Calculated properties

At the r2SCAN level, the (101̄0) IDB* in indium mononitride (space group P6₃mc, No. 186) (10×10²⁰ h⁺/cm³ in the valence band) shows an expansion normal to the fault plane of 0.06 Å.
According to PBEsol, anatase-type TiO₂ containing 1 titanium vacancy and 4 O-site F for every 8 formula units (most stable configuration found, cell and ions fully relaxed, P2 symmetry, ideal anatase axes (a ≤ b), single-domain response at fixed strain, T = 0 K) (remark: the same calculation in r2SCAN+rVV10 missed its lab check) has a differential permittivity along b averaged over fields from −1 to +1 MV/cm of 57.7, a polarisation response to a 1 MV/cm field along b, in the less polarisable sense of 4.85 μC/cm2, an energy storage density at 1 MV/cm along b, in the stiffer direction of 2.36 J/cm³, a b-axis polarization induced by a 1 MV/cm field of the softer polarity of 5.19 μC/cm2 and an energy storage density at 1 MV/cm along b, in the softer direction of 2.57 J/cm³.
At the ωB97M-V//ωB97X-D3(BJ) level, the gas-phase dissociative ionization e⁻ + B(NMe2) → B⁺ + NMe2 + 2 e⁻ (remark: not checked against measurements) shows a thermodynamic threshold energy at 0 K of 13.50 eV.
At the transition-state theory on HSE06-D3(BJ)//r2SCAN+rVV10 level, the reaction SiH3CH3(g) → SiH2CH3* + H* (dissociative adsorption) at two neighbouring atoms of a step's edge (bare Si and bare Si) on otherwise H-covered 4H-SiC(000-1) with bilayer steps (2.62 nm² cell) (remark: r2SCAN+rVV10 missed its lab check on barriers; a barrierless path may exist; a spin crossing wasn't calculated; a structure isn't fully relaxed; its electronic state is in doubt) shows a log10 of the reaction rate per free site in s⁻¹ from the gas at 1 Torr and 1100 °C of 3.6, a log10 of the reaction rate per free site in s⁻¹ from the gas at 1 Torr and 1350 °C of 3.6 and a log10 of the reaction rate per free site in s⁻¹ from the gas at 1 Torr and 1600 °C of 3.5.